Task: estimate the r2SCAN meta-GGA result for Ta2GaC MAX phase (P63/mmc).
Answer: magnetic moment 0.00 μB/atom

Task: estimate the r²SCAN+U result for NaCa3CeV3O13 (P21).
Answer: magnetic moment 0.00 μB/atom

Task: estimate the r2SCAN meta-GGA result for hexagonal AlBe3CuO5 (No. 186).
Answer: magnetic moment 0.00 μB/atom

Q: What does r²SCAN+rVV10 give for cubic BaB6 (No. 221)?
A: The magnetic moment is 0.00 μB/atom.

Q: What does HSE06 hybrid DFT give for triclinic Ta3AuBi11LaO28 (No. 1)?
A: The magnetic moment is 0.00 μB/atom.

Q: What does r²SCAN+U give for tetragonal MoRh2O6 (No. 136)?
A: The magnetic moment is 0.00 μB/atom.

Q: What does r²SCAN+rVV10 give for tetragonal Bi2InZnCs2 (No. 115)?
A: The magnetic moment is 0.00 μB/atom.

Task: estimate the r²SCAN+rVV10 result for rhombohedral YRbO2 (No. 166).
Answer: magnetic moment 0.00 μB/atom